DFT results

VTiSi (F-43m) / r²SCAN / D(E) averaged from about 0.2 eV below to about 0.2 eV above EF: 0.854 states/eV per atom / avg. Fermi velocity vF: 3.165 10⁵ m/s / spin polarisation near the Fermi level: 5.29 % / maximum spin magnetic moment on a single atom: 2.534 μ_B
monoclinic LuYSi2O7 (No. 5), +2.25% axial strain in the [010] direction / RPBE / calculated Eg^dir: 5.081 eV
cubic PtSTe (No. 216) / GGA-PBEsol / Voigt–Reuss–Hill shear modulus: 22.17 GPa / Young's modulus (Voigt–Reuss–Hill average): 57.35 GPa / elastic stiffness c11: 66.33 GPa / elastic stiffness c12: 36.28 GPa / elastic stiffness c44: 28.78 GPa
trigonal In2PAs (No. 156), -1% axial strain in the [0001] direction / DFT-LDA (remark: doubtful: the gap is so narrow that the bands may be crossed or inverted) / calculated Eg: 0.08 eV
cubic MgTaO3 (magnesium tantalum oxide) (No. 221) / SevenNet-0 (machine-learned potential) / E_f: -2.23 eV/atom
Cu3Au-type Ir3Ta / CHGNet 0.3.0 (machine-learned potential) / lowest optical phonon frequency at Γ (imaginary shown as negative): 33.54 cm^-1
tetragonal Ge3Si (No. 115) / PET-OMAD-S (machine-learned potential) / Voigt–Reuss–Hill shear modulus: 42.72 GPa / Young's modulus (Voigt–Reuss–Hill average): 106.5 GPa / elastic stiffness c11: 134.6 GPa / elastic stiffness c12: 26.77 GPa / elastic stiffness c13: 49.32 GPa / elastic stiffness c33: 110.4 GPa
tetragonal TiWAl2Co2 intermetallic (No. 115) / AM05 (remark: doubtful: it includes the strain energy of another functional's geometry) / E_f: -0.25 eV/atom